Calculated properties

## a free-standing (001) film of 4 cation layers cut from monoclinic (P21/c) HfO2, bare
HSE06 on r2SCAN+rVV10 geometries results
remark: not checked against measurements
surface energy (mean of both faces): 1.59 J/m²
energy relative to the bulk monoclinic (P21/c) phase: 652.7 meV per cation
magnitude of the difference between its faces' vacuum levels: 0.00 eV

## vacuum-separated Hf₀.₅Zr₀.₅O₂ (100) slab containing 6 cation planes and constructed from the antipolar orthorhombic structure (space group Pbca), indexed on a 10.0 × 5.2 × 5.1 Å cell, Hf and Zr in alternate planes, at -1.5% biaxial strain, bare
r2SCAN on r2SCAN+rVV10 geometries results
remark: not checked against measurements
surface energy (mean of both faces, relative to the equally strained crystal): 2.05 J/m²
energy relative to the bulk monoclinic (P21/c) phase without strain: 617.4 meV per cation
energy of the equally strained crystal that it was cut from relative to the bulk monoclinic (P21/c) phase without strain: 67.8 meV per cation
magnitude of the difference between its faces' vacuum levels: 0.33 eV

## a free-standing (112) film of 8 cation layers cut from tetragonal (P42/nmc) ZrO2, indexed on a 3.6 × 3.6 × 5.2 Å cell, with 3 NH3 taken up on each face per 37 Å² cell
r2SCAN on r2SCAN+rVV10 geometries results
remark: not checked against measurements; it may have no barrier to the lower form; only metastable
surface energy (mean of both faces, relative to the crystal and free NH3 at 0 K): 0.38 J/m²
energy relative to the bulk monoclinic (P21/c) phase and free NH3 at 0 K: 189.2 meV per cation
energy change from the bare film (per NH3 taken up, negative if favorable): -1.025 eV

## free-standing wurtzite (P6_3mc) GaN(0001) slab with 3 cation layers, 2×2 cell, with 3 × (OH⁻ added on the positive face and H⁺ added on the negative face) per 35 Å² cell
LDA on r2SCAN+rVV10 geometries results
remark: not checked against measurements
surface energy (mean of both faces, relative to the crystal and free H2O at 0 K): 0.12 J/m²
energy relative to the bulk wurtzite (P63mc) phase and free H2O at 0 K: 43.6 meV per cation